First-principles data

Q: What does HSE06 on r2SCAN geometries give for an O atom (bonded to 2 Ga and 1 Zn; 3.58 Å from the defect) at interstitial H (charge -1; as a hydroxyl; nearest metals Zn at 2.7 Å, In at 2.7 Å, Ga at 3.0 Å, Ga at 3.1 Å and In at 3.2 Å) in amorphous InGaZnO4 of low density (5.24 g/cm³) (remark: such values missed their lab check; a learned potential made the glass; metals trap two of the electrons, and in HSE06 such forms are almost never as stable as charge +1; includes a lasting rearrangement of the glass)?
A: The ¹⁷O QCC (C_Q) is 4.77 MHz.

Q: What does HSE06 on r2SCAN geometries give for an O atom (of a hydroxyl; neighbours Zn at 2.01 Å (which has 5 O), Zn at 2.04 Å (4 O), Zn at 2.08 Å (5 O); H at 1.007 Å; 1.01 Å from the defect) at interstitial H (charge +1; as a hydroxyl; nearest metals Zn at 2.3 Å, Zn at 2.3 Å, Zn at 2.5 Å, In at 2.6 Å and In at 2.7 Å) in amorphous In-Ga-Zn oxide (In:Ga:Zn = 3:1:2) (remark: such values missed their lab check; a learned potential made the glass)?
A: The ¹⁷O QCC (C_Q) is -3.68 MHz and the electric-field-gradient (EFG) asymmetry η is 0.88.

Task: estimate the r2SCAN meta-GGA result for an O atom (bonded to 3 In and 1 Ga; 3.62 Å from the defect) at an O vacancy (charge +2; the missing O was bonded to 2 In and 2 Zn; nearest metals Zn at 2.2 Å, Zn at 2.4 Å, In at 2.5 Å, In at 2.7 Å and Ga at 2.9 Å) in amorphous InGaZnO_x (In/Ga/Zn molar ratio 2/1/1) (remark: such values missed their lab check; a learned potential made the glass; includes a lasting rearrangement of the glass; the sign means little, as η is near 1).
Answer: ¹⁷O QCC (C_Q) -1.95 MHz and electric-field-gradient (EFG) asymmetry η 0.97

Task: estimate the r2SCAN meta-GGA result for an O atom (bonded to 2 In and 2 Zn; 3.97 Å from the defect) at interstitial H (charge +1; as a hydroxyl; nearest metals Ga at 2.4 Å, Zn at 2.5 Å, Zn at 2.6 Å, Zn at 3.1 Å and Ga at 3.2 Å) in amorphous InGaZnO_x (In/Ga/Zn molar ratio 5/1/3) (remark: such values missed their lab check; a learned potential made the glass; includes a lasting rearrangement of the glass).
Answer: ¹⁷O QCC (C_Q) 1.78 MHz and electric-field-gradient (EFG) asymmetry η 0.77